HSE06 on r2SCAN geometries gives an O atom (bonded to 1 In and 2 Zn; 3.07 Å from the defect) at interstitial H (charge -1; as H on metal; nearest metals Zn at 1.6 Å, Zn at 2.0 Å, Zn at 2.6 Å, Ga at 3.1 Å and Ga at 3.2 Å) in amorphous InGaZnO4 of low density (5.53 g/cm³) (remark: such values missed their lab check; a learned potential made the glass; usually not the lowest form at this charge) a C_Q(¹⁷O) of 5.06 MHz. PBEsol predicts that β-ZrSi (Cmcm) (remark: not checked against measurements) has a (ρ₀λ)_a, constant mean free path of 25.3 ×10⁻¹⁶ Ω m², a ρλ along the b axis at constant λ of 22.7 ×10⁻¹⁶ Ω m², a ρλ along the c axis at constant λ of 20.7 ×10⁻¹⁶ Ω m² and a product of bulk resistivity and electron mean free path, averaged over current directions, with constant mean free path of 22.7 ×10⁻¹⁶ Ω m².